Computed values

compound  space group  case  theory  remark  result
(1 0 0) tetragonal HfSi₄C₅ surface  #82  film thickness 7.1 Å  LDA  -  electron affinity 5.3 eV
TiSiO4  Cmmm  (010) surface, 9.4 Å film  LDA  -  surface energy 1.5 J/m²
monoclinic Li₂TaNbO₆  #5  -  LDA  doubtful: it includes the strain energy of another functional's geometry  formation energy -2.9 eV per atom
(0001) ε-Lu₂S₃ surface  -  film thickness 6.0 Å  MACE-MPA-0 (machine-learned potential)  -  surface energy 0.9 J/m²